MoPt in Pmma by PBEsol + Boltzmann transport (remark: the same calculation in r2SCAN missed its lab check) → electrical resistivity due to phonon scattering at 373 K, current along a 22.6 uOhm cm, ρ_b(373 K), phonon-limited 20.4 uOhm cm, phonon-limited electrical resistivity along c at 373 K 44.6 uOhm cm, orientationally averaged phonon-limited resistivity at 373 K 25.9 uOhm cm
Si on In's site in free-standing monolayer InSe by r²SCAN+rVV10 (remark: depends on the cell's size; a lower bound, as the guest's own compounds aren't counted; not checked against measurements) → E_f (q = 0, In-rich, μ_Si = μ(diamond-structure Si)) 1.89 eV, E_f (q = 0, Se-rich, μ_Si = μ(diamond-structure Si)) 0.69 eV
otherwise hydrogen-saturated 2×1 silicon (001) surface, band of the Si-H stretch of SiH bonded to Cl and two Si (one mode per cell) at the reacting site before the step Cl* + H* → HCl(g) (with one atom from each of two neighbouring top atoms that aren't dimerised (SiH-Cl and GeH-H); each site atom also has an outer H), 2.4 nm² cell by r²SCAN+rVV10 (remark: not checked against measurements; this method's intensities are noisy on Si and Ge, and weak ones by twofold or more) → I_IR per cell (E ⊥ surface) 0.0 km/mol
IGZO (InGaZnO4) in P2/m, nitrogen dopant on an oxygen site, Ga and Zn ordered in rows, charge 0, spin 1/2, on the O site with 2 Ga and 2 Zn at a mean 2.03 Å, about Cs symmetry, nucleus: Zn with 1 N at 1.98 Å and 3 O at 1.98 to 2.00 Å, 1.98 Å from the atom with the most spin by DD-PBE0 on HSE06 geometries (remark: the isotropic part lacks core polarization) → isotropic part of the zinc-67 hyperfine coupling -23.2 MHz, ⁶⁷Zn anisotropic hyperfine constant b (A∥ = a + 2b) -1.39 MHz
tungsten carbide (WC) in P-6m2, solute Co atoms, rich limits set by the pure elements or spontaneous vacancies, ignoring other compounds by r2SCAN meta-GGA (remark: not checked against measurements) → Q_int (equilibrium, W-rich, from the most stable site) 6.11 eV, Q_int (equilibrium, C-rich, from the most stable site) 6.58 eV
alpha-aluminum oxide in R-3c, vacancy-chlorine pair (V_{O}–Cl_{O}), charge 0, spin 1/2, about C1 symmetry, nucleus: O with 4 Al at 1.85 to 2.05 Å, 2.95 Å from the atom with the most spin by r²SCAN on HSE06 geometries → ¹⁷O quadrupolar coupling constant C_Q 2.63 MHz, N↑ − N↓ in the atom's Voronoi cell 0.040 electrons
gaseous VMe2, name: dimethylvanadium by ωB97M-V//ωB97X-D3(BJ) → contribution of vanadium 3d atomic orbitals to the molecular orbital holding the excess electron in the relaxed anion 77 %, contribution of vanadium 4s atomic orbitals to the molecular orbital holding the excess electron in the relaxed anion 14 %, fraction of the relaxed anion's excess-electron orbital outside the occupied free-atom shells 6 %, excess-electron orbital RMS radius (optimised anion) 1.6 Å
cuprite (copper(I) oxide), vacancy-vacancy pair (V_{O}–V_{O}), charge 0 by r2SCAN meta-GGA (remark: such values missed their lab check) → ΔE_B(O 1s) relative to the perfect crystal (initial state, mean of 6 atoms 3.3 Å from the defect centre) -0.14 eV, ΔE_B(O 1s) relative to the perfect crystal (initial state, mean of 2 atoms 5.3 Å from the defect centre) -0.20 eV
methylated amorphous SiO2 with 2.8 Si-CH3/nm² and 1.4 OH/nm² (model of SiOCH), reaction CF3C2H4SH → C3H4F3S* + H* (by S-H scission, opening one of the surface's Si-O bonds), 1.45 nm² cell by r²SCAN+rVV10 (remark: one patch of a glass that a learned potential made; the slab may have a lower form) → H-O distance of the bond formed in the reaction, in the product geometry 0.97 Å, S-Si distance of the bond formed in the reaction, in the product geometry 2.18 Å
palladium (Pd) in Fm-3m, C_{i} migration, under 1 bar each of CH4 and H2, as if the solution stayed dilute and no compound formed by r²SCAN + harmonic transition-state theory (remark: this method missed its lab check on diffusivities; run without spin, though r2SCAN would give the crystal moments) → log10 P (permeability in atoms/m/s, T = 100 °C) -6.8, log10 P (permeability in atoms/m/s, T = 400 °C) 8.7
the gas-phase dissociative electron attachment e⁻ + PtF → Pt⁻ + F by B2GP-PLYP-D3(BJ)//ωB97X-D3(BJ) (remark: not checked against measurements) → 0 K thermochemical threshold energy 1.45 eV
oxidative reaction of H2O2 with the Si–H bond of the silicon model cluster Si(SiH3)3–H in aqueous medium, 3 further explicit waters, etchant at 1 mol/L, multistep oxidation by r²SCAN-D4/SMD//B3LYP-D4 (remark: this method missed its lab check) → free energy of the pre-reaction complex with respect to the isolated reactants at 25 °C 29.4 kJ/mol, ΔG_TS1 vs. isolated reactants (Si–O bond making plus 2 H transfers, T = 25 °C) 98.0 kJ/mol, ΔG(INT) vs. separated reactants (adduct, 25 °C) 96.2 kJ/mol, relative free energy ΔG of transition state 2 (H–O formation with rupture of Si–H and O–O) at 25 °C with the separated reactants taken as zero 112.8 kJ/mol, product-complex free energy at 25 °C, referenced to the free reactants -377.7 kJ/mol
clean copper (111) surface, full inhibitor layer of butylphosphonic acid (bound by BuPO3H2 → PC4H10O3* + ½ H2), 1.48 nm² cell, 5.4 molecules per nm² by RPBE//r²SCAN+rVV10 (remark: r2SCAN+rVV10 missed its lab check on layers' densities and losses) → total reaction energy of the layer divided by its number of molecules 0.65 eV, energy change on re-adsorption of the most loosely bound inhibitor molecule 2.15 eV
the gas-phase dissociation GeMe3(OAc)⁺ → GeMe3⁺ + OAc by ωB97M-V//ωB97X-D3(BJ) (remark: not checked against measurements) → ΔE_diss(0 K) 1.95 eV
hafnium substituted on the zirconium site at the 180° domain wall on (110) in ferroelectric Pca2_1 Hf0.5Zr0.5O2, with the tetragonal pattern reversed and the polar layers in register, cations ordered in planes that alternate along c, charge 0, defect at (0, 0.5, 0.5) of the non-polar parent's cell, one defect per 74 Å² of wall, wall moving with oxygen crossing the cation plane by LDA on r²SCAN+rVV10 geometries (remark: not checked against measurements; depends on the cell's width) → migration barrier for the domain-wall step through the defect, easier direction 0.279 eV, harder-direction activation barrier for a domain-wall step across the defect 0.279 eV, overall energy barrier for the domain wall to pass the defect, easier direction 0.279 eV, maximum cumulative energy rise as the domain wall passes the defect, harder direction 0.279 eV, total barrier to moving the same area of domain wall with no defect present 0.257 eV
NH2- and NH-covered beta-phase Si3N4(0001) (6.0 and 6.0 per nm², respectively), Si atom (in Cl4Si2; bonded to 3 Cl and Si, and to N of the surface) of the adsorbed product of the step N-H* + N-Si(SiCl3)Cl2* → (N)2Si(SiCl3)Cl* + HCl (earlier: Si2Cl6 binds at N-H and loses Cl as HCl; SiCl3 = trichlorosilyl), coverage 0.67 per nm² by HSE06 ΔSCF on r²SCAN+rVV10 geometries (remark: its lab check passed, but had no case like this; the product may have lower forms) → Si 2p3/2 BE (vs. E_vac of the adsorbate-free surface, one-point calibration to experiment) 106.18 eV, ΔE_B(Si 2p3/2) relative to the substrate line 1.50 eV